Calculated properties

Within PBEsol, Ag₂La₂N₃O (space group Pm, #6) is found to have a softest optical mode frequency at q = 0 (negative if unstable) of 66.19 1/cm.
Ag2CdI4 (space group P-42m) was studied in GFN1-xTB (tight binding), where its directional harmonic mean hole mass ⟨1/mh*⟩⁻¹ equals 0.967 m₀, its GH equals 6.04 GPa, its Young's modulus (Voigt–Reuss–Hill average) equals 15.73 GPa, its elastic stiffness coefficient c11 equals 17.71 GPa and its elastic stiffness coefficient c12 equals 9.75 GPa.
Within vdW-DF2, AlLuOY₂ (space group P4/mmm, #123) (at 10 GPa) is found to have a volume per atom of 19.7 A^3/atom.
Within LDA, Al₂CS (space group P4̄m2, #115) (shear strain of +6.75% between the [001] and [110] directions) (remark: doubtful: the gap is so narrow that the bands may be crossed or inverted) is found to have a calculated min. direct gap of 1.219 eV.